First-principles data

* BaSrZrSnO6 [Pmmm]: DFT (PBEsol) (remark: doubtful: the cell and its end members may not have kept one structure) mixing enthalpy with respect to P4/mmm Ba2ZrSnO6 and P4/mmm Sr2ZrSnO6 0.948 meV atom⁻¹